{"formula": "Ir2Nb2Pr", "sg": "I4/mmm, no. 139", "case": "(103) surface", "xc": "PBEsol", "γ_surf [J m-2]": 1.90}